formula  case  method  remark  isotropic ⁷Li hyperfine coupling a [MHz]  axial ⁷Li hyperfine coupling b (A∥ = a + 2b) [MHz]  quadrupole coupling eQVzz/h of ⁷Li [MHz]  net spin on the atom (in its Voronoi cell) [electrons]
hexagonal GaN  Li–Si complex (LiGa–SiGa), charge 0, spin 1/2, about Cs symmetry, nucleus: Li with 3 N at 1.95 to 2.02 Å, part of the defect, 2.47 Å from the atom with the most spin  r2SCAN on HSE06 geometries  -  -7.00  2.09  -0.39  0.016
monoclinic Ga2O3  Li–Li complex (Li(Ga)–Li(i)), charge 0, spin 1/2, on the Ga site with 4 O at a mean 1.84 Å, about C1 symmetry, nucleus: Li with 4 O at 1.79 to 2.10 Å, 1 Li at 2.24 Å and 1 Ga at 2.54 Å, part of the defect, 1.9 Å from the atom with the most spin  DD-PBE0 on HSE06 geometries  a lower, rearranged state exists  -1.16  3.31  -0.28  0.001